First-principles data

formula  case  method  remark  result
unsupported 4-cation-layer (100) slab cleaved from ferroelectric o-Hf0.5Zr0.5O2 (Pca21)  c is the polar axis, cation planes alternate between Hf and Zr, equilibrium in-plane lattice, areas of the original cut, nothing adsorbed, face names follow the as-cut polarization  one-shot HSE06 on r²SCAN+rVV10 orbitals and geometries  not checked against measurements; the film left that phase as it relaxed, and what it became depends on the search  excess energy per surface area (mean of both faces, relative to the crystal) 0.820 J/m²; energy relative to the bulk monoclinic (P21/c) phase 392.3 meV per cation
Si–O bond cleavage in Si(OH)2F-OSiH3 (a cluster model of SiO2) by F⁻ in aqueous solution  2 extra explicit H2O, [etchant] = 1 M, associative pathway  ωB97M-V/SMD//B3LYP-D4  this method missed its lab check  Gibbs energy barrier at 25 °C (largest rise from the reactants or any minimum reached first) 55.0 kJ/mol; log10 of the Eyring rate per bond in s⁻¹ (25 °C, 1 mol/L of etchant) 3.2; log10 of the second-order Eyring rate constant per bond in L mol⁻¹ s⁻¹ (25 °C, dilute limit) 5.9